First-principles data

crystal & space group & system & theory & remark & result \\
\hline
SrIrAs & P63/mmc & - & r2SCAN meta-GGA & - & calculated density 8.452 g/cm^3; avg. NN distance rNN 2.717 Å; cell length a 4.166 Å; c-axis lattice parameter 9.275 Å; ⟨dNN⟩ (Ir site, 3-fold coordination) 2.405 Å \\
LaAl2Si2 & P-3m1, No. 164 & - & r2SCAN meta-GGA & - & bulk modulus B0 78 GPa \\
ZrHfNbN3 & P3m1, No. 156 & - & HSE06 hybrid DFT & - & density of electronic states g(E) within roughly 0.2 eV on either side of the Fermi level 0.273 states/eV per atom; modulus of rigidity (Hill average) 173.1 GPa; aggregate Young's modulus Y (VRH) 434.3 GPa; elastic tensor component C11 506.7 GPa; elastic tensor component C12 167.3 GPa; elastic tensor component C13 208.5 GPa \\
TcAgF6 & R-3, No. 148 & - & DFT (PBEsol) & - & density of electronic states g(E) within roughly 0.2 eV on either side of the Fermi level 1.739 states/eV per atom; modulus of rigidity (Hill average) 6.97 GPa; aggregate Young's modulus Y (VRH) 17.77 GPa; elastic tensor component C11 20.04 GPa; elastic tensor component C12 4.99 GPa; elastic tensor component C13 11.84 GPa \\
MgZrIrIn & F-43m, No. 216 & ε_[110] = -1.5%, uniaxial & DFT (PBEsol) & without LO-TO splitting & highest optical phonon frequency at Γ 299 cm⁻¹ \\
GeMoCSn & P-4m2, No. 115 & - & DFT-LDA & doubtful: it includes the strain energy of another functional's geometry & formation enthalpy 0.70 eV atom⁻¹ \\
Si3C2 & Cm, No. 8 & +1.6% (001) biaxial strain & GFN1-xTB (tight binding) & - & density of electronic states g(E) within roughly 0.2 eV on either side of the Fermi level 0.226 states/eV per atom; energy difference ΔE with respect to the unstrained lattice 0.928 meV/atom; mean biaxial stress (tension positive) 0.965 GPa \\
K5AgO2S & P4/mmm, No. 123 & - & HSE06 hybrid DFT & without LO-TO splitting & highest optical phonon frequency at Γ 538 cm⁻¹ \\
TiTaCoAl5 & P4/mmm, No. 123 & - & r2SCAN+SOC & not the ground state & calculated band gap 0.00 eV \\
VZn3Cu2 & P4/mmm, No. 123 & - & DFT-LDA & - & formation enthalpy -0.08 eV atom⁻¹ \\
TiMoS3Te & P3m1 & - & DFT (PBEsol) & - & density of electronic states g(E) within roughly 0.2 eV on either side of the Fermi level 0.453 states/eV per atom; largest atomic spin magnetic moment 0.000 μ_B \\
L12 VPt3 & - & ε_[001] = -1.5%, uniaxial & GAM & without LO-TO splitting & highest optical phonon frequency at Γ 213 cm⁻¹ \\
La6AlInC2 & Fm-3m, No. 225 & - & DFT (PBEsol) & - & mean atomic volume 27.3 Å3/atom \\
Pt3P2 & P-4m2, No. 115 & - & BEEF-vdW & - & mean atomic volume 16.1 Å3/atom \\
Mg2BeCdS4 & R3m & - & PET-OMat-S (machine-learned potential) & - & lowest zone-center optical phonon frequency (negative if imaginary) 24.87 cm⁻¹ \\
Rb2ZnCl2Br2 & I4/mmm, No. 139 & - & HISS & - & calculated direct band gap 4.942 eV; modulus of rigidity (Hill average) 8.52 GPa; aggregate Young's modulus Y (VRH) 22.14 GPa; elastic tensor component C11 32.48 GPa; elastic tensor component C12 10.68 GPa; elastic tensor component C13 11.64 GPa \\